Hf0.75Zr0.25O2 in the polar orthorhombic phase (space group Pca2_1, No. 29) with uncompensated V_O on 6.25% of O sites, zero stress, one Hf24Zr8O60 special quasirandom structure (SQS)
functional: DFT (LDA)
remark: not checked against measurements
Hill bulk modulus: 215 GPa
Hill shear modulus: 108 GPa

polar orthorhombic (Pca21) HfO2 with Ga on 12.5% of the cation sites and Nb on 12.5% of the cation sites, stress-free, one quasi-random Hf24Ga4Nb4O64 cell
functional: r2SCAN+rVV10
remark: not checked against measurements; uncertain, as one strain is very soft
Hill bulk modulus: 168 GPa
Hill shear modulus: 95 GPa

polar orthorhombic HfO2 (Pca2₁) with N on 3.12% of anion sites, charge-compensated by vacancies on 1.56% of O sites, no external stress, supercell composition Hf32O61N2
functional: DFT-PBEsol
remark: not checked against measurements
Hill bulk modulus: 223 GPa
Hill shear modulus: 109 GPa

Lu-Ta co-doped m-Hf0.5Zr0.5O2 (P21/c), 3.12 cat% Lu and 3.12 cat% Ta, zero stress, one Hf15Zr15LuTaO64 special quasirandom structure (SQS)
functional: r2SCAN+rVV10
remark: not checked against measurements
Hill bulk modulus: 178 GPa
Hill shear modulus: 98 GPa

Pca21-phase ZrO2 in which Ge fills adjacent cation planes normal to a in turn, on 12.5% of the cation sites, no external stress, supercell composition Zr28Ge4O64
functional: DFT-HSE06
remark: not checked against measurements
Hill bulk modulus: 197 GPa
Hill shear modulus: 96 GPa

(Al,Si):Hf0.5Zr0.5O2, tetragonal P42/nmc, 6.25% Al plus 3.12% Si cation-site substitution with compensating vacancies on 1.56% of O sites, zero stress, one Zr15Hf14Al2SiO63 special quasirandom structure (SQS)
functional: r2SCAN+rVV10
remark: not checked against measurements; the tetragonal cell is distorted, and is tetragonal only on average
Hill bulk modulus: 184 GPa
Hill shear modulus: 54 GPa

Gd–Ti co-doped polar o-phase Hf0.5Zr0.5O2 (Pca2_1) with Gd on 12.5% and Ti on 6.25% of cation sites, compensated by vacancies on 3.12% of O sites, zero stress, one Hf13Zr13Gd4Ti2O62 special quasirandom structure (SQS)
functional: DFT-PBEsol
remark: not checked against measurements; the polar phase is strongly distorted
Hill bulk modulus: 203 GPa
Hill shear modulus: 87 GPa

Bi-substituted polar orthorhombic ZrO2 with Bi on 12.5% of cation sites and 3.12% of the O sites vacant to compensate it, zero stress, one Zr28Bi4O62 special quasirandom structure (SQS)
functional: r2SCAN+rVV10
remark: not checked against measurements; uncertain, as one strain is very soft
Hill bulk modulus: 166 GPa
Hill shear modulus: 78 GPa